Calculated properties

Task: estimate the PBEsol ΔSCF on r2SCAN+rVV10 geometries result for a Sb atom (in C3H9ClSbSeSi; bonded to Cl and Se, and to O of the surface) of the adsorbed product of the step O-SbCl2* + Se(SiMe3)2 → O-SbCl(Se(SiMe3))* + SiMe3Cl (earlier: SbCl3 binds at O-H and loses Cl as HCl) on hydroxylated α-cristobalite SiO2(101) (single silanols, 4.9 OH/nm²) (coverage 0.61 per nm²) (remark: its lab check passed, but had no case like this; its calibration, in a metal, may not carry over; the product may have lower forms; less sure, as electrons probably drifted into a level that the hole pulls down).
Answer: Sb 3d5/2 binding energy (referenced to the vacuum level of the adsorbate-free surface, calibrated to one measured line) 535.88 eV